Calculated properties

Br<sub>9</sub>CsRb<sub>2</sub>Sb<sub>2</sub> (P-3m1) by r2SCAN+rVV10 -> mean atoms-in-molecules (AIM) charge on Cs 0.87 e, mean atoms-in-molecules (AIM) charge on Rb 0.89 e, mean atoms-in-molecules (AIM) charge on Sb 1.40 e, mean atoms-in-molecules (AIM) charge on Br -0.61 e
AlPt<sub>4</sub>Si<sub>3</sub>Zr<sub>2</sub> (P-4m2) by r2SCAN -> mean atoms-in-molecules (AIM) charge on Zr 1.76 e, mean atoms-in-molecules (AIM) charge on Pt -1.96 e, mean atoms-in-molecules (AIM) charge on Al 2.17 e, mean atoms-in-molecules (AIM) charge on Si 0.72 e
Zr3Cu3C (Fd-3m) by r2SCAN -> mean atoms-in-molecules (AIM) charge on Zr 1.50 e, mean atoms-in-molecules (AIM) charge on Cu -0.75 e, mean atoms-in-molecules (AIM) charge on C -2.28 e
Y2CoZnC (P4/mmm) by r2SCAN -> mean atoms-in-molecules (AIM) charge on Y 1.65 e, mean atoms-in-molecules (AIM) charge on Co -0.29 e, mean atoms-in-molecules (AIM) charge on Zn -1.31 e, mean atoms-in-molecules (AIM) charge on C -1.69 e
Ga<sub>4</sub>V<sub>5</sub> (I4/mmm) by r2SCAN -> mean atoms-in-molecules (AIM) charge on V 0.46 e, mean atoms-in-molecules (AIM) charge on Ga -0.58 e
Cl<sub>6</sub>InTl<sub>3</sub> (P4<sub>2</sub>/m) by r2SCAN+rVV10 -> mean atoms-in-molecules (AIM) charge on Tl 0.77 e, mean atoms-in-molecules (AIM) charge on In 1.74 e, mean atoms-in-molecules (AIM) charge on Cl -0.68 e
La2Ga2Al5 (P4/mmm) by r2SCAN -> mean atoms-in-molecules (AIM) charge on La 1.15 e, mean atoms-in-molecules (AIM) charge on Ga -1.57 e, mean atoms-in-molecules (AIM) charge on Al 0.17 e
CoIrGaAl (P4mm) by r2SCAN -> mean atoms-in-molecules (AIM) charge on Co -0.95 e, mean atoms-in-molecules (AIM) charge on Ir -1.72 e, mean atoms-in-molecules (AIM) charge on Ga 0.51 e, mean atoms-in-molecules (AIM) charge on Al 2.16 e
Se<sub>4</sub>SiZn<sub>2</sub> (I-42m) by r2SCAN -> mean atoms-in-molecules (AIM) charge on Zn 0.83 e, mean atoms-in-molecules (AIM) charge on Si 2.22 e, mean atoms-in-molecules (AIM) charge on Se -0.97 e
As<sub>2</sub>Cs<sub>2</sub>InK (Ibam) by r2SCAN+rVV10 -> mean atoms-in-molecules (AIM) charge on Cs 0.70 e, mean atoms-in-molecules (AIM) charge on K 0.72 e, mean atoms-in-molecules (AIM) charge on In 0.64 e, mean atoms-in-molecules (AIM) charge on As -1.38 e
NdCr2B6 (Immm) by r2SCAN -> mean atoms-in-molecules (AIM) charge on Nd 1.54 e, mean atoms-in-molecules (AIM) charge on Cr 0.96 e, mean atoms-in-molecules (AIM) charge on B -0.58 e
GdLa<sub>5</sub>N<sub>6</sub> (P1) by r2SCAN -> mean atoms-in-molecules (AIM) charge on La 1.80 e, mean atoms-in-molecules (AIM) charge on Gd 1.85 e, mean atoms-in-molecules (AIM) charge on N -1.81 e
BaCrN<sub>4</sub>Th (P2<sub>1</sub>/m) by r2SCAN -> mean atoms-in-molecules (AIM) charge on Ba 1.51 e, mean atoms-in-molecules (AIM) charge on Cr 1.73 e, mean atoms-in-molecules (AIM) charge on Th 2.49 e, mean atoms-in-molecules (AIM) charge on N -1.43 e
Ni<sub>2</sub>Sc<sub>3</sub>Si<sub>3</sub> (Cmcm) by r2SCAN -> mean atoms-in-molecules (AIM) charge on Sc 1.56 e, mean atoms-in-molecules (AIM) charge on Ni -0.95 e, mean atoms-in-molecules (AIM) charge on Si -0.93 e
ordered W<sub>0.5</sub>Mo<sub>0.5</sub>Cr (P4/mmm) by r2SCAN -> mean atoms-in-molecules (AIM) charge on W -0.30 e, mean atoms-in-molecules (AIM) charge on Mo -0.13 e, mean atoms-in-molecules (AIM) charge on Cr 0.21 e
BeMnO<sub>6</sub>Si<sub>2</sub> (C2/c) by r2SCAN+U -> mean atoms-in-molecules (AIM) charge on Be 1.77 e, mean atoms-in-molecules (AIM) charge on Mn 1.57 e, mean atoms-in-molecules (AIM) charge on Si 3.34 e, mean atoms-in-molecules (AIM) charge on O -1.67 e